Computed values

Compound	Method	Current spin polarization along the optimal direction [%]	Largest altermagnetic splitting between spin-up and spin-down bands [eV]	avg. altermagnetic splitting ΔE_avg [eV]
thortveitite-type Mn2As2O7	r2SCAN+U	0.0	0.00	0.000